First-principles data

Q: What does r2SCAN+rVV10 give for bismuth monotelluride (space group P-3m1)?
A: The net magnetization is 0.00 μB/atom.

Task: estimate the r²SCAN result for Fe₂NiB (space group Pnma).
Answer: net magnetization 1.30 μB/atom

Q: What does r²SCAN give for Fe₇Ge₄ (space group Cmcm) (remark: the magnetic order is undecided)?
A: The net magnetization is 1.14 μB/atom.

Task: estimate the r2SCAN+rVV10 result for Cs₂HgAsI₆ (space group Fm-3m).
Answer: net magnetization 0.00 μB/atom

Task: estimate the r²SCAN result for La₄Zn₃Bi₈ (space group I-42m).
Answer: net magnetization 0.00 μB/atom

Q: What does GGA-PBEsol give for ilmenite-type sodium metaniobate?
A: The net magnetization is 0.00 μB/atom.

Task: estimate the r²SCAN result for CaTa₂B₆ (space group Immm).
Answer: net magnetization 0.00 μB/atom

Q: What does r²SCAN give for Ca₂Pd₂Ge (space group C2/c)?
A: The net magnetization is 0.00 μB/atom.

Q: What does DFT-LDA give for Ca₂La₃N₄ (space group C2/m)?
A: The net magnetization is 0.00 μB/atom.

Q: What does r2SCAN+rVV10 give for CsSm₂CuSe₄ (space group Cmcm) (remark: 4f moments left out)?
A: The net magnetization is 0.00 μB/atom.

Task: estimate the r²SCAN result for Mg₂SnSe₄ (space group Pnma).
Answer: net magnetization 0.00 μB/atom

Task: estimate the r²SCAN result for NdGeH (space group Cmcm) (remark: 4f moments left out).
Answer: net magnetization 0.00 μB/atom

Task: estimate the r2SCAN+rVV10 result for Mg₃Te₂Se (space group R-3m).
Answer: net magnetization 0.00 μB/atom

Q: What does optB86b-vdW give for TaBSe (space group R-3m)?
A: The net magnetization is 0.00 μB/atom.

Task: estimate the r²SCAN result for Nd3ThN4 (space group Cmmm) (remark: 4f moments left out).
Answer: net magnetization 0.00 μB/atom

Q: What does r2SCAN+rVV10 give for Cu₂MgGeTe₃S (space group Cm)?
A: The net magnetization is 0.00 μB/atom.

Task: estimate the r²SCAN result for ThTc₂Al₁₀ (space group Cmcm).
Answer: net magnetization 0.00 μB/atom

Q: What does r²SCAN give for LiLa2OsO6 (space group P21/c)?
A: The net magnetization is 0.00 μB/atom.

Task: estimate the HSE result for Ba6ZrS8 (space group Fm-3m).
Answer: net magnetization 0.00 μB/atom

Task: estimate the r²SCAN result for Ag₃Au₂ (space group P-1).
Answer: net magnetization 0.00 μB/atom

Q: What does revTPSS give for Sc₂MnCo₃ (space group R-3m)?
A: The net magnetization is 0.59 μB/atom.

Task: estimate the optB86b-vdW result for TaGa2 (space group Cmmm).
Answer: net magnetization 0.00 μB/atom

Task: estimate the r²SCAN result for Cs₂N₂F (space group C2/m).
Answer: net magnetization 0.00 μB/atom

Q: What does r2SCANh give for Ca₃Bi₂Te₆ (space group R-3m)?
A: The net magnetization is 0.00 μB/atom.

Task: estimate the r2SCAN+U result for Li₃CuFe₂O₆ (space group C2/m).
Answer: net magnetization 0.00 μB/atom

Task: estimate the r2SCAN+rVV10 result for Sc5Bi4Te (space group I4/m).
Answer: net magnetization 0.00 μB/atom

Q: What does r²SCAN give for calcium metagermanate (space group R-3)?
A: The net magnetization is 0.00 μB/atom.

Q: What does r²SCAN give for KNb₆Se₈ (space group P-3)?
A: The net magnetization is 0.00 μB/atom.

Q: What does r²SCAN give for Ce₅Zr₃O₁₆ (space group C222)?
A: The net magnetization is 0.00 μB/atom.

Q: What does r2SCAN+rVV10 give for KInS₂ (space group P6₃/mmc)?
A: The net magnetization is 0.00 μB/atom.

Task: estimate the r²SCAN result for NbNi₄P₂ (space group P4₂/mnm).
Answer: net magnetization 0.00 μB/atom

Q: What does r²SCAN give for Hf₅N₄ (space group P-3m1)?
A: The net magnetization is 0.00 μB/atom.